{"formula": "a-SiO2 with an OH site density of 4.1 sites/nm²", "case": "reaction O-H* + Ir(MeCp)(chd) → O-Ir(MeCp)(chd·H)* (Ir(MeCp)(chd) = (1,3-cyclohexadiene)(methylcyclopentadienyl)iridium), 1.45 nm² cell", "xc": "r2SCAN+rVV10", "remark": "this method missed its lab check on barriers; one patch of a glass that a learned potential made; the saddle may be that of another motion; the slab has a lower form", "activation barrier (from the adsorbed state) [eV]": 0.93, "transition-state energy (relative to the separated reactants) [eV]": -0.20}
{"formula": "bare Cu(111)", "case": "reaction RuO4 → RuO4* (between the inhibitors) at a full inhibitor layer of thiophene (bound by thiophene → C4H3S* + ½ H2; 4.7 per nm²), 1.48 nm² cell", "xc": "rev-vdW-DF2//r2SCAN+rVV10", "remark": "not checked against measurements; the adsorbed precursor is ionized, so this holds only at about one per cell; the inhibitors move aside, over an unknown barrier; the top may be a constrained point on the way into the layer", "activation barrier (from the adsorbed state) [eV]": 0.61}
{"formula": "bare W(110)", "case": "reaction C6H5S* + H2 → PhSH + H* at a full inhibitor layer of benzenethiol (bound by PhSH → C6H5S* + ½ H2; 2.0 per nm²), 1.48 nm² cell", "xc": "rev-vdW-DF2//r2SCAN+rVV10", "remark": "r2SCAN+rVV10 missed its lab check on layers' densities and losses; a lower path may exist; the products lie above the transition state", "activation barrier (from the adsorbed state) [eV]": 1.02, "transition-state energy (relative to the separated reactants) [eV]": 0.96, "largest barrier from a minimum on the path itself [eV]": 2.02}
{"formula": "amorphous MoO3 with 4.1 OH per nm² (a model of molybdenum's native oxide), carrying the product of O-H* + Ru(acac)3 → O-Ru(acac)2* + Hacac", "case": "reaction Ru(acac)2* + H2 → RuH(acac)* + Hacac, 1.46 nm² cell", "xc": "r2SCAN+rVV10", "remark": "not checked against measurements; one patch of a glass that a learned potential made; the precursor's own reaction is doubtful", "activation barrier (from the adsorbed state) [eV]": 1.43, "transition-state energy (relative to the separated reactants) [eV]": 1.36, "reaction energy (from the separated reactants to the adsorbed products) [eV]": 0.00, "reaction energy (from the separated reactants to the separated products) [eV]": 2.08, "desorption energy of the gaseous product [eV]": 2.07}
{"formula": "amorphous HfO2 bearing 6.7 fluorine atoms per square nanometer", "case": "reaction Ru(tmm)(CO)3 → Ru(tmm)(CO)2* + CO (Ru(tmm)(CO)3 = tricarbonyl(trimethylenemethane)ruthenium), 1.19 nm² cell", "xc": "ωB97M-V//r2SCAN+rVV10", "remark": "r2SCAN+rVV10 missed its lab check on barriers; one patch of a glass that a learned potential made; the slab has a lower form", "activation barrier (from the adsorbed state) [eV]": 1.84, "transition-state energy (relative to the separated reactants) [eV]": 0.75}
{"formula": "wurtzite-structure (B4) CoO(0001) with 5.7 bridging OH per nm², standing in for the native oxide of cobalt", "case": "reaction C4H12NSi* + H2 → C4H13NSi + H* at a full inhibitor layer of bis(dimethylamino)dimethylsilane (bound by SiMe2(NMe2)2 + H* → SiC4H12N* + C2H7N; 2.8 per nm²), 1.40 nm² cell", "xc": "HSE06-D3(BJ)//r2SCAN+rVV10", "remark": "r2SCAN+rVV10 missed its lab check on layers' densities and losses; a higher saddle may lie on the way", "activation barrier (from the adsorbed state) [eV]": 2.23, "transition-state energy (relative to the separated reactants) [eV]": 2.16}
{"formula": "bare Mo(110) surface", "case": "reaction CoCp2 → C10H9Co* + H* (by C-H scission; CoCp2 = bis(cyclopentadienyl)cobalt), 1.12 nm² cell", "xc": "r2SCAN+rVV10", "remark": "this method missed its lab check on barriers; crowded by its periodic images; the adsorbed molecule has a nearly broken bond", "activation barrier (from the adsorbed state) [eV]": 0.49}
{"formula": "bare Pt(111) surface", "case": "reaction C2H5O* + H2O → EtOH + OH* at a full inhibitor layer of ethanol (bound by EtOH → C2H5O* + ½ H2; 4.2 per nm²), 1.67 nm² cell", "xc": "r2SCAN+rVV10", "remark": "this method missed its lab check on layers' densities and losses; other bonds change too", "activation barrier (from the adsorbed state) [eV]": 1.39, "transition-state energy (relative to the separated reactants) [eV]": 0.65, "reaction energy (from the separated reactants to the adsorbed products) [eV]": -0.20, "reaction energy (from the separated reactants to the separated products) [eV]": 0.74, "desorption energy of the gaseous product [eV]": 0.95}
{"formula": "amorphous RuO2 film on Ru(0001) bearing 3.8 OH/nm² (model of the native oxide on Ru)", "case": "reaction RuCp2 → C10H9Ru* + H* (by C-H scission; RuCp2 = bis(cyclopentadienyl)ruthenium), 1.57 nm² cell", "xc": "rev-vdW-DF2//r2SCAN+rVV10", "remark": "r2SCAN+rVV10 missed its lab check on barriers; a higher saddle may lie on the way; a lower path may exist; its electronic state is in doubt; one patch of a glass that a learned potential made", "activation barrier (from the adsorbed state) [eV]": 1.91, "transition-state energy (relative to the separated reactants) [eV]": 1.02}
{"formula": "bare Ru(0001) surface", "case": "reaction C7H18NSi* + H2O → SiMe3(NEt2) + OH* at a full inhibitor layer of (diethylamino)trimethylsilane (bound by SiMe3(NEt2) → SiC7H18N* + ½ H2; 1.9 per nm²), 1.57 nm² cell", "xc": "r2SCAN+rVV10", "remark": "this method missed its lab check on layers' densities and losses; includes a rearrangement of the surface", "activation barrier (from the adsorbed state) [eV]": 0.69}
{"formula": "bare TiN(100)", "case": "reaction C6H4N3* + H2 → benzotriazole + H* at a full inhibitor layer of benzotriazole (bound by benzotriazole → C6H4N3* + ½ H2; 5.0 per nm²), 1.78 nm² cell", "xc": "optB88-vdW//r2SCAN+rVV10", "remark": "r2SCAN+rVV10 missed its lab check on layers' densities and losses", "activation barrier (from the adsorbed state) [eV]": 0.57, "transition-state energy (relative to the separated reactants) [eV]": 0.43, "reaction energy (from the separated reactants to the adsorbed products) [eV]": -0.06, "reaction energy (from the separated reactants to the separated products) [eV]": 1.94, "desorption energy of the gaseous product [eV]": 2.01}
{"formula": "amorphous WO3 with 4.1 OH per nm² (a model of tungsten's native oxide), carrying the product of O-H* + Mo(cht)(CO)3 → O-Mo(CO)3(cht·H)*", "case": "reaction Mo(CO)3(cht·H)* + H2 → Mo(CO)2(cht·H)(H2)* + CO, 1.46 nm² cell", "xc": "r2SCAN+rVV10", "remark": "not checked against measurements; one patch of a glass that a learned potential made; the precursor's own reaction is doubtful", "activation barrier (from the adsorbed state) [eV]": 1.47, "transition-state energy (relative to the separated reactants) [eV]": 1.38, "reaction energy (from the separated reactants to the separated products) [eV]": 0.92}
{"formula": "Si(100)-(2×1) surface with one OH and one H per dimer and all OH groups aligned on one side of the row", "case": "reaction Ru(dmbd)(CO)3 → Ru(dmbd)(CO)2* + CO (Ru(dmbd)(CO)3 = tricarbonyl(2,3-dimethylbutadiene)ruthenium), 1.18 nm² cell", "xc": "HSE06-D3(BJ)//r2SCAN+rVV10", "remark": "r2SCAN+rVV10 missed its lab check on barriers", "activation barrier (from the adsorbed state) [eV]": 1.77, "transition-state energy (relative to the separated reactants) [eV]": 1.04}
{"formula": "bare Co(0001) surface", "case": "reaction Si(nPr)(OMe)3 → C6H15O3Si* + H* (by C-H scission; Si(nPr)(OMe)3 = trimethoxy(propyl)silane), 1.47 nm² cell", "xc": "rev-vdW-DF2//r2SCAN+rVV10", "remark": "r2SCAN+rVV10 missed its lab check on barriers", "activation barrier (from the adsorbed state) [eV]": 0.79, "transition-state energy (relative to the separated reactants) [eV]": -0.37}
{"formula": "amorphous Si3N4 with 4.3 F and 4.3 NH per nm²", "case": "reaction Ru(dmbd)(CO)3 → RuC9H10O3* (in which the surface's Si-N bond parts; Ru(dmbd)(CO)3 = tricarbonyl(2,3-dimethylbutadiene)ruthenium), 1.16 nm² cell", "xc": "ωB97M-V//r2SCAN+rVV10", "remark": "r2SCAN+rVV10 missed its lab check on barriers; its edge-sharing tetrahedra may be unusually reactive; one patch of a glass that a learned potential made; the slab has a lower form", "activation barrier (from the adsorbed state) [eV]": 2.33, "transition-state energy (relative to the separated reactants) [eV]": 1.45}
{"formula": "amorphous Al2O3 with 7.2 OH per nm²", "case": "reaction C8H11O2Si* + H2 → C8H12O2Si + H* at a full inhibitor layer of trimethoxy(phenyl)silane (bound by SiPh(OMe)3 + H* → SiC8H11O2* + CH4O; 1.8 per nm²), 1.11 nm² cell", "xc": "ωB97M-V//r2SCAN+rVV10", "remark": "r2SCAN+rVV10 missed its lab check on layers' densities and losses; a higher saddle may lie on the way; one patch of a glass that a learned potential made; the slab has a lower form", "activation barrier (from the adsorbed state) [eV]": 2.19, "transition-state energy (relative to the separated reactants) [eV]": 2.07}
{"formula": "distorted bare cubic TaN(100) surface", "case": "reaction Hf(NMe2)4 → Hf(NMe2)3* + NMe2* (Hf(NMe2)4 = tetrakis(dimethylamido)hafnium), 1.54 nm² cell", "xc": "rev-vdW-DF2//r2SCAN+rVV10", "remark": "r2SCAN+rVV10 missed its lab check on barriers; a structure isn't fully relaxed; includes a rearrangement of the surface; its electronic state is in doubt; the ideal slab's distortion is peculiar to this cell", "activation barrier (from the adsorbed state) [eV]": 0.91}
{"formula": "H-terminated Si0.5Ge0.5(100)-(2×1) (one H per dimer atom)", "case": "reaction Si-H* + GeCl4 → Si-Cl* + GeHCl3, 1.22 nm² cell", "xc": "r2SCAN+rVV10", "remark": "this method missed its lab check on barriers; one random arrangement of the alloy", "activation barrier (from the adsorbed state) [eV]": 1.31, "transition-state energy (relative to the separated reactants) [eV]": 0.96}
{"formula": "MoO2(acac)2-exposed amorphous Ta2O5 (4.7 OH·nm⁻²) carrying O-MoO2(acac)* from reaction with O-H*, with Hacac released", "case": "reaction MoO2(acac)* + H2 → MoHO(OH)(acac)*, 1.27 nm² cell", "xc": "optB88-vdW//r2SCAN+rVV10", "remark": "not checked against measurements; one patch of a glass that a learned potential made; the precursor's own reaction is doubtful; the reference surface relaxed to a lower form; the slab has a lower form", "activation barrier (from the adsorbed state) [eV]": 1.69, "transition-state energy (relative to the separated reactants) [eV]": 1.55, "reaction energy (from the separated reactants to the adsorbed products) [eV]": 0.78}
{"formula": "bare WC(0001), W termination", "case": "reaction Hf(NMe2)4 → Hf(NMe2)3* + NMe2* (Hf(NMe2)4 = tetrakis(dimethylamido)hafnium) at a full inhibitor layer of aniline (bound by aniline → C6H6N* + ½ H2; 3.4 per nm²), 0.88 nm² cell", "xc": "rev-vdW-DF2//r2SCAN+rVV10", "remark": "not checked against measurements; crowded by its periodic images; from a constrained structure, not a true saddle; the layer has a lower form", "activation barrier (from the adsorbed state) [eV]": 6.66}
{"formula": "bare β-Mo2N(001)", "case": "reaction SiMe3(NMe2) → C5H14NSi* + H* (by C-H scission, on the surface's metal atoms; SiMe3(NMe2) = (dimethylamino)trimethylsilane), 1.44 nm² cell", "xc": "optB88-vdW//r2SCAN+rVV10", "remark": "r2SCAN+rVV10 missed its lab check on barriers; its electronic state is in doubt; r2SCAN+rVV10's magnetism here may be an artefact; the slab has a lower form", "activation barrier (from the adsorbed state) [eV]": 0.61, "transition-state energy (relative to the separated reactants) [eV]": -0.82}
{"formula": "hydroxylated monoclinic ZrO2(-111), with 4.5 bridging OH per nm², carrying the product of O-H* + Mo(NtBu)2(NMe2)2 → O-Mo(NtBu)2(NMe2)* + HNMe2", "case": "reaction Mo(NtBu)2(NMe2)* + H2 → MoH(NtBu)2* + HNMe2, 1.33 nm² cell", "xc": "r2SCAN+rVV10", "remark": "not checked against measurements", "activation barrier (from the adsorbed state) [eV]": 1.62, "transition-state energy (relative to the separated reactants) [eV]": 1.53, "reaction energy (from the separated reactants to the adsorbed products) [eV]": -0.05, "reaction energy (from the separated reactants to the separated products) [eV]": 0.86, "desorption energy of the gaseous product [eV]": 0.91}
{"formula": "a-InGaZnO4 with an OH site density of 6.9 sites/nm²", "case": "reaction O-H* + MoOCl4 → O-MoOCl3* + HCl, 1.16 nm² cell", "xc": "r2SCAN+rVV10", "remark": "this method missed its lab check on barriers; a higher saddle may lie on the way; an unconfirmed saddle; includes a rearrangement of the surface; one patch of a glass that a learned potential made; the adsorbed molecule has a nearly broken bond; the slab has a lower form", "activation barrier (from the adsorbed state) [eV]": 1.76}